Calculated properties

At the r2SCAN level, Al [Fm3̄m, #225] ((111)[112̄] shear loading, all other σij = 0) (remark: past the first instability in r2SCAN) shows a stiffness of the softest long-wavelength acoustic wave (at 17.5% shear strain) of 6.7 GPa.
At the optB88-vdW on rev-vdW-DF2 geometries level, an ordered monolayer of the thiol C11H22S (R-SH → RS* + H*, R = undec-10-enyl, H* on a surface anion) on bare (001) surface of the monoclinic polymorph of WO₃ (remark: this kind of calculation missed its lab check; at one density or more, protons moved, so the layer isn't quite the equation's product) shows a packing density with the lowest energy per molecule (out of 1.84 and 3.69) of 3.69 molecules/nm².
According to r²SCAN+rVV10, polar orthorhombic (Pca21) ZrO2 ((111) film at -3% biaxial strain, uniform polarization reversal with the polar and spacer layers swapping roles) has a volume per cation site (at the transition state) of 33.29 Å³ and a computed band gap (at the transition state) of 4.55 eV.
At the ωB97X-D3(BJ) level, gaseous SnH2Cl (name: chlorodihydridotin) shows a Hirshfeld charge on the Sn atom of 0.37 e, a Hirshfeld charge on each H atom of -0.07 e, a Hirshfeld charge on the Cl atom of -0.23 e, a Hirshfeld spin population on the Sn atom of 0.74, a Hirshfeld spin population on each H atom of 0.09 and a Hirshfeld spin population on the Cl atom of 0.09.
At the rev-vdW-DF2 level, CH₂CH₂OH(ads) → CHCH₂OH(ads) + H(ads) on the Co(0001) surface (remark: not checked against measurements) shows a reaction energy (each species adsorbed separately) of -0.20 eV.
At the LAK on r²SCAN geometries level, an In atom (bonded to 5 O; 2.37 Å from the defect) at interstitial H (charge +1; as a hydroxyl; nearest metals In at 2.4 Å, In at 2.6 Å, In at 2.8 Å, In at 2.9 Å and In at 3.4 Å) in amorphous multicomponent oxide with In, Ga and Zn cations in a mole ratio of 3:1:2 (remark: such values missed their lab check, which had only other elements; a learned potential made the glass) shows a quadrupole coupling C_Q of ¹¹⁵In of -167 MHz.
According to PBE0-D3(BJ) on r²SCAN+rVV10 geometries, one Ne atom in Si₄O₅N₂ with an amorphous structure (lowest-energy solute site in one amorphous cell, centred 2.91 Å from the nearest atom of the solute-free host, minimum solute–host separation r(Ne–O) = 2.93 Å) (remark: not checked against measurements; a learned potential made the glass) has a solution energy (from the free gas, negative if bound) of -0.08 eV.
According to HSE06 on r²SCAN geometries, an O atom (bonded to 1 In, 1 Ga and 1 Zn; 3.37 Å from the defect) at interstitial H (charge +1; as a hydroxyl; nearest metals Zn at 2.4 Å, Ga at 2.5 Å, Ga at 2.5 Å, In at 2.6 Å and In at 3.0 Å) in InGaZnO₄ (amorphous, low density, 5.53 g/cm³) (remark: such values missed their lab check; a learned potential made the glass) has a quadrupole coupling C_Q of ¹⁷O of 6.26 MHz.
According to binary-encounter-Bethe (BEB) theory on Hartree-Fock orbitals with an ωB97M-V threshold, gaseous MoCpCl(CO)2 (name: dicarbonylchloro(cyclopentadienyl)molybdenum) (remark: not checked against measurements; Hartree-Fock's electronic state may differ from DFT's; a ground state's spin is unsure) has a total electron-impact ionization cross section at 8 eV of 0.115 Å², a total electron-impact ionization cross section at 10 eV of 0.607 Å², a total electron-impact ionization cross section at 12 eV of 1.59 Å², a total electron-impact ionization cross section at 15 eV of 3.82 Å², a total electron-impact ionization cross section at 20 eV of 8.14 Å² and a total electron-impact ionization cross section at 30 eV of 15.2 Å².
According to rev-vdW-DF2, NbHCp adsorbed on Si-terminated NbSi2(10-12) has a shortest bond from adsorbate Nb to surface Si of 2.56 Å, a shortest bond from adsorbate Nb to surface Nb of 2.89 Å, a shortest bond from adsorbate H to surface Nb of 1.97 Å, a longest Nb-C bond length within the adsorbate of 2.45 Å, a longest C-C bond length within the adsorbate of 1.43 Å and a Nb-H bond length within the adsorbate of 1.86 Å.
At the r²SCAN+rVV10 level, the etch step SF4(g) → F (on 1 Al) + SF3 (near the surface, with no covalent bond to it), where the SF3 is held as a cation (SF4 breaking its S-F bond) on bare α-Al2O3(0001) (1.37 nm² cell) (remark: not checked against measurements) shows an activation barrier (from the start of the path) of 0.13 eV, a transition-state energy (relative to the separated reactants) of -1.83 eV and a reverse barrier of 0.16 eV.
According to HSE06 (partly with r²SCAN force constants) + T-matrix and Boltzmann transport, Fe incorporated on the In sublattice (FeIn) in zinc-blende InP (neutral defect with 5 unpaired electrons, concentration 1 × 10²⁰ cm⁻³) (remark: the same calculation in r2SCAN missed its lab check; leaves out scattering by the defect's spin or reorientation) has a mean phonon-defect scattering rate (0.5 THz) of 0.023 ns⁻¹, a mean phonon-defect scattering rate (1 THz) of 0.47 ns⁻¹, a mean phonon-defect scattering rate (1.5 THz) of 3.3 ns⁻¹, a mean phonon-defect scattering rate (2 THz) of 17 ns⁻¹ and a mean phonon-defect scattering rate (3 THz) of 68 ns⁻¹.